- Cu4AgNi(11-20) surface (space group #164), slab thickness = 7.8 Å: r²SCAN density of states within about 0.2 eV of the Fermi level 0.444 states/eV per atom, spin polarisation near the Fermi level -18.03 %
- ZnAgHf, (100) thin film, ~8 Å thick, indexed on the ordered crystal's axes, outermost Ag replaced by Pd: GGA-PBEsol density of states within about 0.2 eV of the Fermi level 0.736 states/eV per atom
- Sc6Sn2Si (space group P-62m): SOGGA density of states within about 0.2 eV of the Fermi level 1.460 states/eV per atom
- CrMn2Al (space group P4/mmm): GGA-PBEsol density of states within about 0.2 eV of the Fermi level 0.840 states/eV per atom, mean Fermi velocity 2.189 10⁵ m/s, spin polarisation near the Fermi level -62.53 %, largest spin moment on one atom 0.666 μB
- IrFe2(110) surface (space group #12), slab thickness = 7.9 Å: HSE density of states within about 0.2 eV of the Fermi level 0.428 states/eV per atom, spin polarisation near the Fermi level -29.47 %, largest spin moment on one atom 3.482 μB
- AlGaNAs (space group #17): r²SCAN density of states within about 0.2 eV of the Fermi level 0.146 states/eV per atom
- SnZrSe4 (space group #12): r²SCAN+D3(BJ) density of states within about 0.2 eV of the Fermi level 0.170 states/eV per atom
- Ti3HfP2(100) surface (space group #107), slab thickness = 3.6 Å: r²SCAN+SOC density of states within about 0.2 eV of the Fermi level 1.158 states/eV per atom
- TaRh3 (space group P63/mmc): r²SCAN+rVV10 density of states within about 0.2 eV of the Fermi level 0.635 states/eV per atom
- Zn4Au5Ge(101) surface (space group #123), slab thickness = 6.3 Å: vdW-DF density of states within about 0.2 eV of the Fermi level 0.367 states/eV per atom
- Sn6Au2Pd, (100) thin film, ~10 Å thick, indexed on the ordered crystal's axes, outermost Sn replaced by Ge: HSE (remark: doubtful) density of states within about 0.2 eV of the Fermi level 0.459 states/eV per atom
- ZnMg3Ca(010) surface (space group #11), slab thickness = 6.4 Å: HISS (remark: doubtful) density of states within about 0.2 eV of the Fermi level 0.438 states/eV per atom
- PdRuLa2(110) surface (space group #225), slab thickness = 12.6 Å: mBEEF density of states within about 0.2 eV of the Fermi level 0.694 states/eV per atom
- NiPtCo2Fe2(10-10) surface (space group #164), slab thickness = 3.5 Å: HSE density of states within about 0.2 eV of the Fermi level 0.319 states/eV per atom, spin polarisation near the Fermi level -17.67 %, largest spin moment on one atom 3.358 μB
- SrAu6Si (space group R-3m), (11-20) surface, 10.1 Å film: GGA-PBEsol density of states within about 0.2 eV of the Fermi level 0.299 states/eV per atom
- Nb8V2Mo (space group C2/m), (100) surface, 15.1 Å film: HSE density of states within about 0.2 eV of the Fermi level 0.994 states/eV per atom
- AlCo2Si2(10-10) surface (space group #164), slab thickness = 13.5 Å: v2-sregTM density of states within about 0.2 eV of the Fermi level 0.403 states/eV per atom
- PtNi6Zn2 (space group C2/m): HISS density of states within about 0.2 eV of the Fermi level 0.254 states/eV per atom, spin polarisation near the Fermi level -16.48 %, largest spin moment on one atom 0.938 μB
- beta-ZrSi(100) surface, slab thickness = 11.2 Å: HSE density of states within about 0.2 eV of the Fermi level 0.480 states/eV per atom
- La2Sb (space group Pnma), (001) surface, 21.0 Å film: r²SCAN density of states within about 0.2 eV of the Fermi level 1.105 states/eV per atom
- ZnPt3Ti2(100) surface (space group #12), slab thickness = 8.2 Å: HSE density of states within about 0.2 eV of the Fermi level 0.262 states/eV per atom, spin polarisation near the Fermi level 0.42 %, largest spin moment on one atom 0.781 μB
- Mn2Ni4Zn3 (space group C2/m): HSEsol density of states within about 0.2 eV of the Fermi level 0.304 states/eV per atom, spin polarisation near the Fermi level -24.49 %, largest spin moment on one atom 3.966 μB
- ScSrSb(100) surface (space group #129), slab thickness = 6.8 Å: WC density of states within about 0.2 eV of the Fermi level 0.970 states/eV per atom
- VMo2B2 (space group P4/mbm), (101) surface, 8.2 Å film: r²SCAN density of states within about 0.2 eV of the Fermi level 0.486 states/eV per atom